{"compound": "Cu", "space_group": "Fm-3m", "system": "solute Au on the (111) surface, unreconstructed, with the B step (close-packed, with a triangular microfacet), on the vicinal (332) surface with terraces 11.7 Å wide, one Au per 7.6 Å of step, relative to Au in place of a top-layer Cu atom in the terrace's middle", "method": "r2SCAN+rVV10 on rescaled PBEsol geometries", "remark": "not checked against measurements", "relative energy of the solute on a step-edge Cu lattice site [eV]": -0.06, "relative energy of the solute on a first-layer Cu lattice site at the base of the step [eV]": 0.28, "E_site (solute adatom attached to the step, μ_Cu = E_bulk per atom) [eV]": 0.27, "site energy as a terrace adatom (extra Cu atom referenced to the bulk) [eV]": 0.87}
{"compound": "cubic AlN", "space_group": "F-43m, cubic", "system": "Ge_N at the (111) intrinsic stacking fault, net charge -1, measured from its energy in the bulk on whichever side of the polar fault is lower in energy", "method": "r2SCAN (VASP)", "remark": "not checked against measurements; uncertain by about 0.02 eV from the potential step across the fault", "segregation energy E_seg (negative if favourable) in locally hexagonal stacking, 0.3 Å from the fault centre on the anion-face side [eV]": 0.509, "E_site at d = 2.2 Å from the fault center (cation-face side, hexagonal layer) [eV]": 0.639, "site energy E_site in cubic (ABC) stacking at a distance of 2.8 Å from the central plane of the fault in the anion-face direction [eV]": 0.082, "E_seg (cubic stacking, 4.7 Å from the fault midplane toward the cation face) [eV]": 0.486, "E_seg (cubic stacking, 12.3 Å from the fault midplane toward the cation face) [eV]": 0.524}
{"compound": "Al3Sc", "space_group": "Pm-3m", "system": "Pd on Sc's site at the antiphase boundary on (111), with a shift of 1/2[1-10], relative to its site in the bulk", "method": "r2SCAN (VASP)", "remark": "not checked against measurements; the reference site may not be converged; a lower structure may be missing", "site energy at 1.2 Å from the fault center with 11 Al and 1 Sc neighbors [eV]": -0.720, "site energy ΔE for 12-fold Al coordination, 3.5 Å from the central plane of the planar defect [eV]": -0.107, "site energy ΔE for 12-fold Al coordination, 5.9 Å from the central plane of the planar defect [eV]": 0.080, "site energy ΔE for 12-fold Al coordination, 8.3 Å from the central plane of the planar defect [eV]": -0.080}
{"compound": "cubic Au", "space_group": "Fm-3m, cubic", "system": "Be_Au at the (111) intrinsic stacking fault, relative to the bulk site", "method": "r2SCAN (VASP)", "remark": "not checked against measurements; a lower structure may be missing", "relative energy of the site with local hexagonal stacking at a distance of 1.2 Å from the middle of the fault [eV]": 0.003, "E_seg (cubic stacking, 3.6 Å from the fault midplane) [eV]": -0.009, "E_seg (cubic stacking, 6.0 Å from the fault midplane) [eV]": 0.004, "E_seg (cubic stacking, 10.7 Å from the fault midplane) [eV]": 0.002}
{"compound": "cubic Si", "space_group": "Fd-3m, cubic", "system": "Au occupying an interstitial site at a (111) extrinsic fault, net charge +1, measured from its minimum-energy position in the bulk", "method": "r2SCAN (VASP)", "remark": "not checked against measurements", "site energy ΔE for 6-fold Si coordination, 0.0 Å from the central plane of the planar defect [eV]": -0.059, "site energy ΔE for 10-fold Si coordination, 0.3 Å from the central plane of the planar defect [eV]": 0.123, "site energy ΔE for 6-fold Si coordination, 1.7 Å from the central plane of the planar defect [eV]": -0.153, "E_site at d = 3.1 Å from the fault center (next to 6 Si, min. of 2 distinct values) [eV]": -0.031, "E_site at d = 3.1 Å from the fault center (next to 6 Si, max. of 2 distinct values) [eV]": 0.065, "site energy ΔE for 6-fold Si coordination, 4.6 Å from the central plane of the planar defect [eV]": -0.147}
{"compound": "cubic GaP", "space_group": "F-43m, cubic", "system": "B replacing Ga at the coherent twin interface with (111) twin plane, rotation twin, charge state 0, relative to the same site in the bulk", "method": "r2SCAN (VASP)", "remark": "not checked against measurements", "segregation energy E_seg (negative if favourable) in locally hexagonal stacking, 1.2 Å from the fault centre on the anion-face side [eV]": 0.057, "E_seg (cubic stacking, 2.0 Å from the fault midplane toward the cation face) [eV]": -0.007, "site energy E_site in cubic (ABC) stacking at a distance of 4.3 Å from the central plane of the fault in the anion-face direction [eV]": 0.009, "E_seg (cubic stacking, 5.1 Å from the fault midplane toward the cation face) [eV]": -0.001, "site energy E_site in cubic (ABC) stacking at a distance of 7.5 Å from the central plane of the fault in the anion-face direction [eV]": 0.001}
{"compound": "cubic Ru", "space_group": "Fm-3m, cubic", "system": "S_Ru at the (111) intrinsic stacking fault, relative to the bulk site", "method": "PBEsol on rescaled r2SCAN geometries (VASP)", "remark": "not checked against measurements; the reference site may not be converged; a lower structure may be missing", "relative energy of the site with local hexagonal stacking at a distance of 1.1 Å from the middle of the fault [eV]": 0.445, "E_seg (cubic stacking, 3.2 Å from the fault midplane) [eV]": 0.144, "E_seg (cubic stacking, 5.4 Å from the fault midplane) [eV]": -0.025}